DFT results

NbZr5C6 in P-3m1 | DFT-PBEsol (remark: without LO-TO splitting) | highest optical phonon frequency at Γ: 676 cm-1
BaMnGe in P4/nmm, at 1 GPa | DFT-PBEsol (remark: without LO-TO splitting) | highest optical phonon frequency at Γ: 280 cm-1
Mg2Hg2SSe3 in P3m1 | hybrid DFT (HSE06) (remark: without LO-TO splitting) | highest optical phonon frequency at Γ: 347 cm-1
TiFeMo in Imma | hybrid DFT (HSE06) (remark: without LO-TO splitting) | highest optical phonon frequency at Γ: 381 cm-1
NbCu2 in I4/mmm | hybrid DFT (HSE06) (remark: without LO-TO splitting) | highest optical phonon frequency at Γ: 215 cm-1
MgGa2Se2Te2 in C2 | MACE-MPA-0 (machine-learned potential) (remark: without LO-TO splitting) | highest optical phonon frequency at Γ: 238 cm-1
Cd4SSe3 in Pmn2_1 | DFT (r2SCAN) (remark: without LO-TO splitting) | highest optical phonon frequency at Γ: 265 cm-1
Ba2RuTlO6 in Fm-3m, on the lattice of Ba2RuAlO6 | MACE-MPA-0 (machine-learned potential) (remark: without LO-TO splitting) | highest optical phonon frequency at Γ: 890 cm-1
NbPtAl2 in P4/mmm, +1.5% uniaxial strain along [001] | DFT (r2SCAN) (remark: without LO-TO splitting) | highest optical phonon frequency at Γ: 341 cm-1
ε1-copper germanide in Pmmn, -1.5% uniaxial strain along [001] | hybrid DFT (HSE06) (remark: without LO-TO splitting) | highest optical phonon frequency at Γ: 230 cm-1
MoAu2Cu in P4/mmm | DFT-PBEsol (remark: without LO-TO splitting) | highest optical phonon frequency at Γ: 202 cm-1
Sr2BiBr2 in I4/mmm | hybrid DFT (HSE06) (remark: without LO-TO splitting) | highest optical phonon frequency at Γ: 169 cm-1
CaRu2O6 in P-31m | DFT-PBEsol (remark: without LO-TO splitting) | highest optical phonon frequency at Γ: 634 cm-1
Mg4SSe3 in Cm | DFT (r2SCAN) (remark: without LO-TO splitting) | highest optical phonon frequency at Γ: 330 cm-1
Hf3PtS3Se5 in P3m1 | r2SCAN+rVV10 (remark: without LO-TO splitting) | highest optical phonon frequency at Γ: 320 cm-1
GaAl2N3 in Imm2 | DFT (r2SCAN) (remark: without LO-TO splitting) | highest optical phonon frequency at Γ: 734 cm-1